Calculated properties

According to PBEsol, ordered Cs0.5K0.5Au (P4/mmm) has a mixing enthalpy with respect to Pm-3m CsAu and Pm-3m KAu of 21.66 meV/atom.
According to MS2, ordered Cs0.25K0.75Au (Im-3m) has a mixing enthalpy with respect to Pm-3m CsAu and Pm-3m KAu of 20.83 meV/atom.